| compound | space group | case | theory | result |
|---|---|---|---|---|
| HfZr7N8 | C2/m, #12 | under biaxial strain of -0.75% in the (001) plane | MACE-MPA-0 (machine-learned potential) | strain energy per atom 1.718 meV per atom; average of the two in-plane principal stresses (tension taken as positive) -3.039 GPa |
| RbOs2O6 β-pyrochlore | - | (001) in-plane biaxial strain of +3%, no out-of-plane cell relaxation | PET-OMat-S (machine-learned potential) | strain energy per atom 22.55 meV per atom; average of the two in-plane principal stresses (tension taken as positive) 7.591 GPa |
| Mo2Se3Te | P3m1, #156 | uniaxial [11-20] strain of +0.5% | SevenNet-0+D3(BJ) (machine-learned potential) | strain energy per atom 0.143 meV per atom; stress along the uniaxial loading direction (positive for tension) 0.430 GPa |
| A15 trivanadium silicide | Pm-3n, #223 | (111) in-plane biaxial strain of -3%, no out-of-plane cell relaxation | PET-OMat-S (machine-learned potential) | strain energy per atom 33.12 meV per atom; average of the two in-plane principal stresses (tension taken as positive) -14.78 GPa |